DFT results

When the second transition state in the aqueous oxidation of the Si-Ge bond of SiH2(OH)-Ge(SiH3)3 (a cluster model of SiGe) by HO2⁻ (3 further explicit waters, etchant at 1 mol/L, multistep oxidation; at this point: Ge-O forms, Si-Ge breaks, O-O breaks and H transfer) is calculated with B3LYP-D4/C-PCM, the Si–Ge(leaving group) distance is 2.654 Å and the abs(ν_imag) is 373 cm-1. When the first transition state for cleavage of the Si–Ge bond in the SiGe cluster model SiH₂(OH)-Ge(SiH₃)₃ by OH⁻ in aqueous solution (3 further explicit waters, etchant at 1 mol/L, direct path with no adduct; at this point: Si-O forms, Si-Ge breaks and H transfer) is calculated with B3LYP-D4/C-PCM, the Si–Ge(leaving group) distance is 2.462 Å, the abs(ν_imag) is 141 cm-1, the Si···O distance for the bond being formed is 2.173 Å and the angle between the forming bond and the leaving-group bond is 179 °. We ran B3LYP-D4/C-PCM on the second intermediate in the aqueous cleavage of the Si-Ge bond of Si(GeH3)(OH)2-GeH3 (a cluster model of SiGe) by OH⁻ with N(CH3)4⁺ (3 further explicit waters, etchant at 1 mol/L, its parts already together, associative path; at this point: with the bond broken and a new group on the center) and found that its Si–Ge(leaving group) distance is 4.443 Å. We ran B3LYP-D4/C-PCM on the first transition state in the aqueous oxidation of the Si-Ge bond of Si(OH)3-GeH3 (a cluster model of SiGe) by H2O2 (3 further explicit waters, etchant at 1 mol/L, multistep oxidation; at this point: Si-O forms and H transfer) and found that its Si–Ge(leaving group) distance is 2.404 Å, its abs(ν_imag) is 473 cm-1, its Si···O distance for the bond being formed is 2.004 Å and its angle between the forming bond and the leaving-group bond is 84 °. When the third transition state in the aqueous cleavage of the Si-Ge bond of SiH2(OH)-Ge(GeH3)3 (a cluster model of SiGe) by F⁻ (3 further explicit waters, etchant at 1 mol/L, associative path; at this point: H transfer) is calculated with B3LYP-D4/C-PCM, the Si–Ge(leaving group) distance is 4.113 Å and the abs(ν_imag) is 1344 cm-1. We ran B3LYP-D4/C-PCM on the second transition state in the aqueous cleavage of the Si-Ge bond of Si(GeH3)(OH)2-GeH3 (a cluster model of SiGe) by OH⁻ with N(CH3)4⁺ (3 further explicit waters, etchant at 1 mol/L, its parts already together, associative path; at this point: Si-Ge breaks) and found that its Si–Ge(leaving group) distance is 2.997 Å and its abs(ν_imag) is 90 cm-1. When the third TS in the Si-Ge bond-breaking reaction between OH⁻(aq) and the SiGe model cluster SiH(GeH₃)(OH)-GeH₃ (3 further explicit waters, etchant at 1 mol/L, associative path; at this point: H transfer) is calculated with B3LYP-D4/C-PCM, the Si–Ge(leaving group) distance is 4.118 Å and the abs(ν_imag) is 1417 cm-1. We ran B3LYP-D4/C-PCM on the third transition state in the aqueous cleavage of the Si-Ge bond of SiH(GeH3)2-GeH3 (a cluster model of SiGe) by water (3 further explicit waters, in pure water, associative path; at this point: 2 H transfers) and found that its Si–Ge(leaving group) distance is 4.132 Å and its abs(ν_imag) is 1324 cm-1. When gaseous Si(GeH3)(OMe)3⁻ (doublet, anion of: (germyl)trimethoxysilane) is calculated with ωB97X-D3(BJ) (remark: the ion is at best metastable), the internuclear separation R(Si–Ge) is 2.513 Å, the center-to-ligand d_min(Si–O) is 1.687 Å, the maximum Si–O distance (central atom to ligand) is 1.717 Å, the θ_min(Ge–Si–O) is 95 °, the maximum Ge–Si–O valence angle is 153 ° and the smallest ∠(O–Si–O) is 97 °. We ran B3LYP-D4/C-PCM on the second transition state in the aqueous oxidation of the Si-Ge bond of Si(GeH3)2F-GeH3 (a cluster model of SiGe) by H2O2 (3 further explicit waters, etchant at 1 mol/L, multistep oxidation; at this point: Ge-O forms, Si-Ge breaks and O-O breaks) and found that its Si–Ge(leaving group) distance is 2.469 Å and its abs(ν_imag) is 431 cm-1. We ran B3LYP-D4/C-PCM on TS3 for Si–Ge cleavage by HF in the SiGe cluster model SiH(GeH₃)(SiH₃)-GeH₃ in aqueous solution (3 further explicit waters, etchant at 1 mol/L, associative path; at this point: H transfer) and found that its Si–Ge(leaving group) distance is 3.733 Å and its abs(ν_imag) is 782 cm-1. When the first intermediate in the aqueous cleavage of the Si-Ge bond of Si(SiH3)2(OH)-GeH3 (a cluster model of SiGe) by F⁻ (3 further explicit waters, etchant at 1 mol/L, associative path; at this point: adduct) is calculated with B3LYP-D4/C-PCM, the Si–Ge(leaving group) distance is 2.569 Å, the new-bond length d(Si–F) is 1.801 Å and the ∠(new bond, bond to LG) is 174 °. We ran B3LYP-D4/C-PCM on INT2 for Si–Ge bond cleavage in SiHF₂-GeH₃ (SiGe cluster model) by aqueous HF₂⁻ (3 further explicit waters, etchant at 1 mol/L, associative path; at this point: adduct) and found that its Si–Ge(leaving group) distance is 2.472 Å. We ran B3LYP-D4/C-PCM on the second transition state in the aqueous oxidation of the Si-Ge bond of SiH(SiH3)2-GeH3 (a cluster model of SiGe) by H2O2 (3 further explicit waters, etchant at 1 mol/L, multistep oxidation; at this point: Ge-O forms, Si-Ge breaks, O-O breaks and 2 H transfers) and found that its Si–Ge(leaving group) distance is 2.579 Å and its abs(ν_imag) is 305 cm-1. When the intermediate in the aqueous oxidation of the Si-Ge bond of SiH(GeH3)2-GeH3 (a cluster model of SiGe) by HO2⁻ (3 further explicit waters, etchant at 1 mol/L, multistep oxidation; at this point: adduct) is calculated with B3LYP-D4/C-PCM, the Si–Ge(leaving group) distance is 2.408 Å, the new-bond length d(Si–O) is 1.859 Å and the ∠(new bond, bond to LG) is 87 °. When the second transition state in the aqueous cleavage of the Si-Ge bond of Si(GeH3)(OH)2-GeH3 (a cluster model of SiGe) by two HF (3 further explicit waters, etchant at 1 mol/L, its parts already together, associative path; at this point: Si-Ge breaks) is calculated with B3LYP-D4/C-PCM, the Si–Ge(leaving group) distance is 3.265 Å and the abs(ν_imag) is 52 cm-1. When the first transition state for cleavage of the Si–Ge bond in the SiGe cluster model SiH₃-GeH₃ by OH⁻ in aqueous solution (3 further explicit waters, etchant at 1 mol/L, associative path; at this point: Si-O forms) is calculated with B3LYP-D4/C-PCM, the Si–Ge(leaving group) distance is 2.382 Å, the abs(ν_imag) is 108 cm-1, the Si···O distance for the bond being formed is 2.425 Å and the angle between the forming bond and the leaving-group bond is 80 °. We ran B3LYP-D4/C-PCM on the second transition state in the aqueous cleavage of the Si-Ge bond of SiH2(OH)-GeH3 (a cluster model of SiGe) by F⁻ (3 further explicit waters, etchant at 1 mol/L, associative path; at this point: Si-Ge breaks) and found that its Si–Ge(leaving group) distance is 3.154 Å and its abs(ν_imag) is 66 cm-1. When the second intermediate in the aqueous cleavage of the Si-Ge bond of Si(GeH3)2(OH)-GeH3 (a cluster model of SiGe) by water (3 further explicit waters, in pure water, associative path; at this point: adduct) is calculated with B3LYP-D4/C-PCM, the Si–Ge(leaving group) distance is 2.532 Å. When the transition state of the first step in aqueous-phase Si-Ge cleavage of the SiGe model compound SiH(OH)₂-GeH₃ by H2O (3 further explicit waters, in pure water, associative path; at this point: Si-O forms) is calculated with B3LYP-D4/C-PCM, the Si–Ge(leaving group) distance is 2.393 Å, the abs(ν_imag) is 82 cm-1, the Si···O distance for the bond being formed is 2.228 Å and the angle between the forming bond and the leaving-group bond is 84 °. When the second transition state in the aqueous cleavage of the Si-Ge bond of Si(OSiH3)2(GeH3)-GeH3 (a cluster model of SiGe under its native oxide) by water (3 further explicit waters, in pure water, direct path with no adduct; at this point: H transfer) is calculated with B3LYP-D4/C-PCM, the Si–Ge(leaving group) distance is 4.396 Å and the abs(ν_imag) is 721 cm-1. When the first intermediate (IM1) of the aqueous SiF₃-GeH₃ + HF reaction (Si–Ge cleavage, SiGe cluster model) (3 further explicit waters, etchant at 1 mol/L, associative path; at this point: adduct) is calculated with B3LYP-D4/C-PCM, the Si–Ge(leaving group) distance is 2.390 Å. We ran B3LYP-D4/C-PCM on the third transition state in the aqueous cleavage of the Si-Ge bond of Si(GeH3)(OH)2-GeH3 (a cluster model of SiGe) by HF2⁻ with NH4⁺ (3 further explicit waters, etchant at 1 mol/L, its parts already together, associative path; at this point: 3 H transfers) and found that its Si–Ge(leaving group) distance is 4.081 Å and its abs(ν_imag) is 1322 cm-1. When the third TS in the Si-Ge bond-breaking reaction between NH₂O⁻(aq) and the SiGe model cluster Si(GeH₃)(OH)₂-GeH₃ (3 further explicit waters, etchant at 1 mol/L, associative path; at this point: H transfer) is calculated with B3LYP-D4/C-PCM, the Si–Ge(leaving group) distance is 4.201 Å and the abs(ν_imag) is 1377 cm-1.